Computed values

With HSE06, we obtain for tetragonal BaLi2GeS4 (I-42m) a volume of 22.5 Å³/atom.
Calculations on rhombohedral Hf7Co6 (R-3m) (on the lattice of Nb7Co6) with r2SCAN yield a mean distance to the nearest neighbour of 2.539 Å and a mean distance from the Hf site to its first shell of neighbours of 2.831 Å.
With r2SCAN, we obtain for Nb5Ga6 (Cmmm) a formation energy of -0.31 eV/atom.
Calculations on orthorhombic HfSi3C4 (Amm2) (Amm2 order) with GFN1-xTB (tight binding) yield a volume of 12.5 Å³/atom.
Calculations on Fe3AlGe2 (P6/mmm) (no spin) with PBEsol yield a lattice constant a of 4.956 Å, a lattice constant c of 3.845 Å, a density of 6.898 g/cm³ and a mean distance to the nearest neighbour of 2.410 Å.
With PBEsol, we obtain for rhombohedral Hf2NbMo3 (R-3m) a volume of 17.9 Å³/atom.
Calculations on orthorhombic BaCa3Te4 (Cmmm) with HSE06 yield a volume of 35.3 Å³/atom.
With SevenNet-0 (machine-learned potential), we obtain for rhombohedral Sr2FePtO6 (R-3) a shear modulus (Hill average) of 50.17 GPa, a Young's modulus (Hill average) of 135.2 GPa, an elastic constant C11 of 222.9 GPa, an elastic constant C12 of 137.1 GPa, an elastic constant C13 of 100.7 GPa and an elastic constant C33 of 215.2 GPa.
With rev-vdW-DF2, we obtain for Mg2Ge5ZnO8 (P4mm) (at 2 GPa) a volume of 13.4 Å³/atom.
With r2SCAN, we obtain for PdAu3Ga6 (P3m1) (at 4 GPa) a volume of 17.7 Å³/atom.
With HSE06, we obtain for trigonal In2B2N3As (P3m1) (remark: doubtful: it includes the strain energy of another functional's geometry) a formation energy of 0.21 eV/atom.
With HSE06, we obtain for orthorhombic Co6Fe3Al2In (Immm) (-0.75% uniaxial strain along [100]) a calculated band gap of 0.00 eV.
Calculations on trigonal Ca2PbBr6 (P-31m) with PET-OMat-S+D3(BJ) (machine-learned potential) yield a shear modulus (Hill average) of 7.84 GPa, a Young's modulus (Hill average) of 20.06 GPa, an elastic constant C11 of 36.85 GPa, an elastic constant C12 of 10.77 GPa, an elastic constant C13 of 8.61 GPa and an elastic constant C33 of 16.75 GPa.
With r2SCAN, we obtain for orthorhombic ZrPd6Ga (Amm2) (+1.5% biaxial strain in the (001) plane, other dimensions held) a calculated band gap of 0.00 eV.
Calculations on Cd2SnS3 (C2/m) (C2/m order) with PBEsol yield a calculated band gap of 0.00 eV.
Calculations on cubic Ca6Ga2O (Fm-3m) with PBEsol yield a density of states within about 0.2 eV of the Fermi level of 1.093 states/eV per atom, an elastic constant C11 of 34.83 GPa, an elastic constant C12 of 39.64 GPa and an elastic constant C44 of 33.86 GPa.